We ran r2SCAN+rVV10 on a (10$\bar{1}$4)-oriented surface of InZnAsSe (R3m) and found that its surface energy is 0.75 J/m2.
When a (100)-oriented surface of GaPdSm (Pnma) is calculated with r2SCAN, the surface energy is 1.31 J/m2.